| crystal | symmetry | method | theoretical energy gap [eV] |
|---|---|---|---|
| Mg2ZnTe3 | Imm2 | G0W0 with spin-orbit coupling | 3.22 |
| Cs3Au7 | Cmmm | r2SCAN meta-GGA | 0.00 |